Computed values

We ran r2SCAN on HfZn2In (P4/mmm, no. 123) and found that its magnitude of the Zn quadrupole coupling constant is 15.5 MHz, its position of the highest-frequency peak in the zinc NQR spectrum is 4.63 MHz, its principal EFG component Vzz at the In site is 15.3 ×10²¹ V/m², its In quadrupolar asymmetry parameter ηQ is 0.00, its magnitude of the In quadrupole coupling constant is 285 MHz and its position of the highest-frequency peak in the indium NQR spectrum is 47.5 MHz.

We ran r2SCAN on ErNi2Ge2 (I4/mmm, no. 139) and found that its magnitude of the Ge quadrupole coupling constant is 33.9 MHz and its position of the highest-frequency peak in the germanium NQR spectrum is 5.65 MHz.

When Al(SO4)F (C2/c) is calculated with r2SCAN, the magnitude of the S quadrupole coupling constant is 1.66 MHz, the position of the highest-frequency peak in the sulfur NQR spectrum is 0.832 MHz, the principal EFG component Vzz at the F site is 11.6 ×10²¹ V/m² and the F quadrupolar asymmetry parameter ηQ is 0.21.

We ran r2SCAN on Na2Cu2ZrS4 (C2/m, no. 12) and found that its magnitude of the Cu quadrupole coupling constant is 9.63 MHz, its position of the highest-frequency peak in the copper NQR spectrum is 4.91 MHz, its principal EFG component Vzz at the Zr site is -3.13 ×10²¹ V/m², its Zr quadrupolar asymmetry parameter ηQ is 0.93, its magnitude of the Zr quadrupole coupling constant is 13.3 MHz and its position of the highest-frequency peak in the zirconium NQR spectrum is 3.56 MHz.

When TbNi(SO4)(OH)3 (P2_12_12_1, no. 19) is calculated with r²SCAN+U, the magnitude of the S quadrupole coupling constant is 2.35 MHz and the position of the highest-frequency peak in the sulfur NQR spectrum is 1.19 MHz.

When ScZrAu6 (Pmm2, no. 25) is calculated with r2SCAN, the magnitude of the Zr quadrupole coupling constant is 2.63 MHz and the position of the highest-frequency peak in the zirconium NQR spectrum is 0.725 MHz.

We ran r2SCAN on La2MgAg3Ga4 (P-4m2, no. 115) and found that its magnitude of the Mg quadrupole coupling constant is 3.56 MHz and its position of the highest-frequency peak in the magnesium NQR spectrum is 1.07 MHz.

When Zr2SiAsS2 (P-4m2) is calculated with r2SCAN, the magnitude of the S quadrupole coupling constant is 3.93 MHz and the position of the highest-frequency peak in the sulfur NQR spectrum is 1.98 MHz.

We ran r2SCAN on LaPdPt2Ga2 (Cmmm, no. 65) and found that its magnitude of the Pd quadrupole coupling constant is 48.2 MHz, its position of the highest-frequency peak in the palladium NQR spectrum is 14.4 MHz, its principal EFG component Vzz at the Ga site is -7.97 ×10²¹ V/m², its Ga quadrupolar asymmetry parameter ηQ is 0.15, its magnitude of the Ga quadrupole coupling constant is 33.0 MHz and its position of the highest-frequency peak in the gallium NQR spectrum is 16.5 MHz.

We ran r²SCAN+U on Sr2CrSnO6 (C2/m) and found that its magnitude of the Cr quadrupole coupling constant is 29.7 MHz, its position of the highest-frequency peak in the chromium NQR spectrum is 14.8 MHz, its principal EFG component Vzz at the Sn site is -5.02 ×10²¹ V/m² and its Sn quadrupolar asymmetry parameter ηQ is 0.19.

When InGaGeF6 (P3m1) is calculated with r²SCAN+rVV10, the magnitude of the Ga quadrupole coupling constant is 13.3 MHz, the position of the highest-frequency peak in the gallium NQR spectrum is 6.65 MHz, the principal EFG component Vzz at the Ge site is -12.2 ×10²¹ V/m², the Ge quadrupolar asymmetry parameter ηQ is 0.00, the magnitude of the Ge quadrupole coupling constant is 58.0 MHz and the position of the highest-frequency peak in the germanium NQR spectrum is 9.66 MHz.

We ran r2SCAN on Cu2InSe2S (Cc) and found that its magnitude of the S quadrupole coupling constant is 7.94 MHz and its position of the highest-frequency peak in the sulfur NQR spectrum is 3.98 MHz.